First-principles data

Y2Pd2In in Immm / r²SCAN / width of the energy range where the principal components of Re ε differ in sign 0.00 eV / interband ε2 averaged over 800–2500 nm 33
AcHO2 in P2_1 / r2SCAN+SOC / spin-splitting energy ΔE (VB) 25 meV / spin splitting of the conduction band 0.00 meV
Na2CrNpO6 in P21/c / r2SCAN+U / avg. Bader vol. (Na) 8.0 Å^3 / avg. Bader vol. (Cr) 7.6 Å^3 / avg. Bader vol. (Np) 13.1 Å^3 / avg. Bader vol. (O) 13.5 Å^3
Fe7Ga in I4/mmm / r²SCAN / shortest Fe–Fe bond length 2.46 Å / first-neighbor distance r(Fe–Ga) 2.51 Å
InMg4Sr in Pmma / r²SCAN / avg. Bader vol. (Sr) 23.7 Å^3 / avg. Bader vol. (Mg) 19.9 Å^3 / avg. Bader vol. (In) 61.5 Å^3
AgCo5Se8 in Cm / HSE06 / computed Eg 0.00 eV
MgNiY2 in P4/mmm / r²SCAN / Y 4d PDOS at EF (states/eV/Y atom) 0.74 / Ni 3d PDOS at EF (states/eV/Ni atom) 0.51
AlO4Ta in I4_1/a / r2SCAN shifted to the HSE06 gap / n⊥c (λ = 589 nm) 2.14 / n (E ∥ c, λ = 589 nm) 2.10
Ba3Rh4Sn4 in I-43m / r²SCAN / reflectivity (450 nm) 44 % / reflectivity (550 nm) 47 % / reflectivity (633 nm) 44 % / reflectivity (650 nm) 44 %
Se4SnY2 in Cmcm / HSE06 / computed Eg 1.54 eV
LiMgPdSb in F-43m / r²SCAN / Im ε_inter at ħω = 3 eV 25 / Im ε_inter at ħω = 5 eV 7.8
I8LiNa4V in Cmmm / r2SCAN+U+rVV10 / convex hull distance ΔE_hull 29 meV/atom / calculated density 3.98 g cm⁻³ / energy of formation including the spin-orbit interaction -1.159 eV atom⁻¹